Calculated properties

formula  space group  functional  unit-cell parameter a [angstrom]  cell parameter along the c axis [angstrom]  ρ<sub>calc</sub> [g/cm3]  mean nearest-neighbour (NN) spacing [angstrom]  shortest nearest-neighbor distance [angstrom]
AsBiK<sub>6</sub>  P-6m2  r2SCAN  5.995  10.60  2.608  3.434  3.416